crystal	symmetry	case	theory	energy relative to the unstrained cell [meV/atom]	mean in-plane stress, positive in tension [GPa]
rhombohedral ScInN$_2$	R$\bar{3}$m	ε$_{biax}$ = -0.75% in the (0001) plane	r2SCAN	2.175	-3.511